Calculated properties

Formula; System; Functional; Remark; Result
HNMe2 adsorbed on hydroxylated tetragonal SrTiO3(001), SrO-ended, with 3.3 OH that bridge two Sr and 3.3 lattice OH per nm²; molecular adsorption, coverage 0.83 nm⁻²; r2SCAN+rVV10; "the real surface's reconstruction is left out; the surface is metastable, as it has a lower form"; "surface preparation energy (distortion to the adsorption geometry) 0.13 eV; adsorbate preparation energy 0.01 eV; interaction energy between the distorted adsorbate and distorted surface -1.04 eV; non-local dispersion part of the adsorption energy -0.28 eV"
B2H6 adsorbed on GaN(0001), with NH2 on three in four of the top Ga atoms and NH3 on the rest; coverage 0.95 per nm², intact; r2SCAN+rVV10; the slab has an unscreened polarization field; "surface preparation energy (distortion to the adsorption geometry) 0.01 eV; adsorbate preparation energy 0.00 eV; interaction energy between the distorted adsorbate and distorted surface -0.28 eV; non-local dispersion part of the adsorption energy -0.16 eV"
CoCp(CO)2 adsorbed on bare InP(110); molecular adsorption, coverage 0.68 nm⁻²; r2SCAN+rVV10; -; "surface preparation energy (distortion to the adsorption geometry) 0.25 eV; adsorbate preparation energy 0.13 eV; interaction energy between the distorted adsorbate and distorted surface -1.37 eV; non-local dispersion part of the adsorption energy -0.46 eV"
Hf(NMe2)4 adsorbed on fluorinated monoclinic ZrO2(001), with 7.5 bridging F per nm²; molecular adsorption, coverage 0.93 nm⁻²; r2SCAN+rVV10; -; "surface preparation energy (distortion to the adsorption geometry) 1.26 eV; adsorbate preparation energy 2.54 eV; interaction energy between the distorted adsorbate and distorted surface -7.09 eV; non-local dispersion part of the adsorption energy -1.12 eV"
HBr adsorbed on Si(111)-(1×1)-F with monolayer F termination of the top Si atoms; molecular adsorption, coverage 0.87 nm⁻²; r2SCAN+rVV10; an idealized termination; "surface preparation energy (distortion to the adsorption geometry) 0.01 eV; adsorbate preparation energy 0.00 eV; interaction energy between the distorted adsorbate and distorted surface -0.13 eV; non-local dispersion part of the adsorption energy -0.09 eV; change in zero-point vibrational energy on adsorption 0.02 eV; highest harmonic ν̃ of the adsorbate 2628 cm^-1"
O2 adsorbate on the clean (110) face of rutile-structured GeO2; molecular adsorption, coverage 0.93 nm⁻²; r2SCAN+rVV10; -; "surface preparation energy (distortion to the adsorption geometry) 0.01 eV; adsorbate preparation energy 0.00 eV; interaction energy between the distorted adsorbate and distorted surface -0.29 eV; non-local dispersion part of the adsorption energy -0.14 eV; change in zero-point vibrational energy on adsorption 0.02 eV; highest harmonic ν̃ of the adsorbate 1618 cm^-1"
ZrCl4 at the α-quartz SiO2(0001) surface, F density 9.7 per nm²; molecular adsorption, coverage 0.70 nm⁻²; r2SCAN+rVV10; -; "surface preparation energy (distortion to the adsorption geometry) 0.05 eV; adsorbate preparation energy 0.10 eV; interaction energy between the distorted adsorbate and distorted surface -0.64 eV; non-local dispersion part of the adsorption energy -0.30 eV; change in zero-point vibrational energy on adsorption 0.01 eV; highest harmonic ν̃ of the adsorbate 414 cm^-1"
AlMe2(OiPr) adsorbed on bare θ-TaN(0001), ending in Ta; molecular adsorption, coverage 1.12 nm⁻²; r2SCAN+rVV10; "the surface is metastable, as it has a lower form; at best metastable, as a reacted form is lower in r2SCAN+rVV10"; "surface preparation energy (distortion to the adsorption geometry) 0.25 eV; adsorbate preparation energy 1.59 eV; interaction energy between the distorted adsorbate and distorted surface -5.21 eV; non-local dispersion part of the adsorption energy -0.72 eV"
HBr(ads) on β-Si3N4(10-10), surface termination 4.5 NH2/nm² + 4.5 NH/nm²; molecular adsorption, coverage 0.76 nm⁻²; r2SCAN+rVV10; at best metastable, as a reacted form is lower in r2SCAN+rVV10; "surface preparation energy (distortion to the adsorption geometry) 0.03 eV; adsorbate preparation energy 0.00 eV; interaction energy between the distorted adsorbate and distorted surface -0.30 eV; non-local dispersion part of the adsorption energy -0.16 eV; change in zero-point vibrational energy on adsorption 0.04 eV; highest harmonic ν̃ of the adsorbate 2569 cm^-1"
O2 adsorbed on fluorinated MgO(111), with 13.1 bridging F per nm²; coverage 1.09 per nm², intact; r2SCAN+rVV10; -; "surface preparation energy (distortion to the adsorption geometry) 0.00 eV; adsorbate preparation energy 0.00 eV; interaction energy between the distorted adsorbate and distorted surface -0.11 eV; non-local dispersion part of the adsorption energy -0.07 eV; change in zero-point vibrational energy on adsorption 0.01 eV; highest harmonic ν̃ of the adsorbate 1623 cm^-1"
hexafluorobutadiene adsorbed on hydroxylated β-Ga2O3(010), with 5.8 terminal OH and 5.8 bridging OH per nm²; coverage 0.73 per nm², intact; r2SCAN+rVV10; -; "surface preparation energy (distortion to the adsorption geometry) 0.06 eV; adsorbate preparation energy 0.02 eV; interaction energy between the distorted adsorbate and distorted surface -0.76 eV; non-local dispersion part of the adsorption energy -0.38 eV"
O2 on freestanding 1L-MoSe2; molecular adsorption, coverage 0.66 nm⁻²; r2SCAN+rVV10; at best metastable, as a reacted form is lower in r2SCAN+rVV10; "surface preparation energy (distortion to the adsorption geometry) 0.00 eV; adsorbate preparation energy 0.00 eV; interaction energy between the distorted adsorbate and distorted surface -0.11 eV; non-local dispersion part of the adsorption energy -0.08 eV; change in zero-point vibrational energy on adsorption 0.01 eV; highest harmonic ν̃ of the adsorbate 1619 cm^-1"
Ru(EtCp)2 adsorbed on hydroxylated monoclinic HfO2(001), with 7.6 bridging OH per nm²; molecular adsorption, coverage 0.95 nm⁻²; r2SCAN+rVV10; -; "surface preparation energy (distortion to the adsorption geometry) 0.08 eV; adsorbate preparation energy 0.11 eV; interaction energy between the distorted adsorbate and distorted surface -1.22 eV; non-local dispersion part of the adsorption energy -0.79 eV"
Zr(NMe2)4 adsorbed on 4H-SiC(0001), with one H on each top Si atom; molecular adsorption, coverage 1.02 nm⁻²; r2SCAN+rVV10; -; "surface preparation energy (distortion to the adsorption geometry) 0.00 eV; adsorbate preparation energy 0.07 eV; interaction energy between the distorted adsorbate and distorted surface -0.62 eV; non-local dispersion part of the adsorption energy -0.58 eV"
PH3 adsorbed at the bare (100) facet of NiO; molecular adsorption, coverage 0.73 nm⁻²; r2SCAN+rVV10; no Hubbard U; "surface preparation energy (distortion to the adsorption geometry) 0.11 eV; adsorbate preparation energy 0.03 eV; interaction energy between the distorted adsorbate and distorted surface -0.96 eV; non-local dispersion part of the adsorption energy -0.19 eV; change in zero-point vibrational energy on adsorption 0.07 eV; highest harmonic ν̃ of the adsorbate 2428 cm^-1"
CoCp2 adsorbed on a free monolayer of WSe2; coverage 0.66 per nm², intact; r2SCAN+rVV10; the gap nearly closes, so it's sensitive to the cell and method; "surface preparation energy (distortion to the adsorption geometry) 0.00 eV; adsorbate preparation energy 0.01 eV; interaction energy between the distorted adsorbate and distorted surface -0.51 eV; non-local dispersion part of the adsorption energy -0.38 eV"
XeF2 on the bare (10-10) surface of wurtzite ZnO; molecular adsorption, coverage 0.75 nm⁻²; r2SCAN+rVV10; at best metastable, as a reacted form is lower in r2SCAN+rVV10; "surface preparation energy (distortion to the adsorption geometry) 0.12 eV; adsorbate preparation energy 0.07 eV; interaction energy between the distorted adsorbate and distorted surface -1.07 eV; non-local dispersion part of the adsorption energy -0.23 eV; change in zero-point vibrational energy on adsorption 0.01 eV; highest harmonic ν̃ of the adsorbate 536 cm^-1"
aniline adsorbed on bare WC(0001), ending in W; coverage 1.14 per nm², intact; r2SCAN+rVV10; -; "surface preparation energy (distortion to the adsorption geometry) 0.25 eV; adsorbate preparation energy 1.43 eV; interaction energy between the distorted adsorbate and distorted surface -5.01 eV; non-local dispersion part of the adsorption energy -0.83 eV"
Ta(NtBu)(NEt2)3 adsorbed on chlorinated rutile TiO2(110), with 2.6 terminal Cl and 2.6 bridging Cl per nm²; molecular adsorption, coverage 0.44 nm⁻²; r2SCAN+rVV10; the gap nearly closes, so it's sensitive to the cell and method; "surface preparation energy (distortion to the adsorption geometry) 0.15 eV; adsorbate preparation energy 0.07 eV; interaction energy between the distorted adsorbate and distorted surface -1.73 eV; non-local dispersion part of the adsorption energy -0.92 eV"
aniline adsorbed on fluorinated bixbyite Y2O3(111), with 9.3 F per nm²; molecular adsorption, coverage 0.52 nm⁻²; r2SCAN+rVV10; one of several forms of this termination; "surface preparation energy (distortion to the adsorption geometry) 0.14 eV; adsorbate preparation energy 0.03 eV; interaction energy between the distorted adsorbate and distorted surface -1.30 eV; non-local dispersion part of the adsorption energy -0.39 eV"